Within rev-vdW-DF2, the Ir(acetylacetonate)(CO) adsorbate on the Ir(211) slab (acac: acetylacetonate) is found to have a nearest-neighbour distance from adsorbate Ir to surface Ir of 2.61 Å, a nearest-neighbour C_ads–Ir_surf distance of 2.15 Å, a nearest-neighbour O_ads–Ir_surf distance of 2.00 Å, a longest C-C bond length in the adsorbate of 1.51 Å, a longest C-O bond length in the adsorbate of 1.37 Å and an adsorbate Ir–O bond length of 2.19 Å.